Simulation summary

r²SCAN+D3(BJ) run on Ca2H3Br [#164] finished: volume = 14.7 Å³ per atom
LDA+SOC run on YZrB4 [P6/mmm], 1 + 1 superlattice finished: average DOS within approximately ±0.4 eV of the Fermi level = 0.245 states/eV per atom
MACE-MPA-0 (machine-learned potential) run on SrZrSb [#139] finished: lowest q = 0 optical phonon frequency ν_opt (minus sign if imaginary) = 71.90 cm⁻¹
CHGNet 0.3.0 (machine-learned potential) run on dicalcium cuprate [#71] finished: lowest q = 0 optical phonon frequency ν_opt (minus sign if imaginary) = 127.2 cm⁻¹